Formula & Space group & Case & Functional & Remark & Total energy relative to the ferromagnetically initialized calculation [meV per Mn atom] \\
\hline
BaMn₂Ge₂ & I4/mmm, No. 139 & spins alternating (100) planes & rVV10 & doubtful: it includes the strain energy of another functional's geometry & -3.70 \\
ZrNbMn₂ & I4₁/amd, No. 141 & spins alternating (110) planes & r2SCAN & doubtful: it includes the strain energy of another functional's geometry & 9.85 \\
manganese(III) fluoride & Pm3̄m, No. 221 & no spin & WC & doubtful: it includes the strain energy of another functional's geometry & 1712 \\
LaMnSiN & P4/nmm, No. 129 & spins alternating (110) planes & HSE06 & doubtful: it includes the strain energy of another functional's geometry & -144.4 \\
Sc₄Mn₄PbSi₃ & I4mm, No. 107 & spins alternating (101) planes & r2SCAN & doubtful: it includes the strain energy of another functional's geometry & 275.0 \\
Mn₃ZnC₂ & P6₃/mmc, No. 194 & no spin & LDA & doubtful: it includes the strain energy of another functional's geometry & 62.89 \\
Mn₂Ga₂Si & P3̄m1, No. 164 & no spin & mBEEF & doubtful: it includes the strain energy of another functional's geometry & 612.3 \\
Cd₄MnPd₅ & P4/mmm, No. 123 & spins alternating (110) planes & r2SCAN & doubtful: it includes the strain energy of another functional's geometry & -37.51 \\
Ba₂MnB₂O₆ & C2/m, No. 12 & spins alternating (110) planes & LDA+U & doubtful: it includes the strain energy of another functional's geometry & -6.62 \\
Mn₂Pd₃Ag₄Au₂ & C2/m, No. 12 & spins alternating (001) planes & r2SCAN+rVV10 & doubtful: it includes the strain energy of another functional's geometry & 16.90 \\
Mn₂Hf₂CSi₂ & I4/mmm, No. 139 & spins alternating (001) planes & HISS & doubtful: it includes the strain energy of another functional's geometry & -28.36 \\
MnNb₂S₄Se₂ & P3m1, No. 156 & no spin & LDA & doubtful: it includes the strain energy of another functional's geometry & -135.9 \\
Cd3MnTe4 & R3m & no spin & SCAN & doubtful: it includes the strain energy of another functional's geometry & 3058 \\
Mg2MnCl6 & C2/m & spins alternating (110) planes & LDA & doubtful: it includes the strain energy of another functional's geometry & -13.27 \\
Nb₂MnSe₄ & C2/m, No. 12 & no spin & AM05 & doubtful: it includes the strain energy of another functional's geometry & 598.3 \\
Mn4HgO5 & I4/m & no spin & rSCAN & doubtful: it includes the strain energy of another functional's geometry & 2660 \\
thortveitite-type manganese pyroarsenate & - & spins alternating (100) planes & HSE06 & doubtful: it includes the strain energy of another functional's geometry & -3.31 \\
Hf₂MnPt₉ & P4/mmm, No. 123 & spins alternating (110) planes & r2SCAN & doubtful: it includes the strain energy of another functional's geometry & 40.78 \\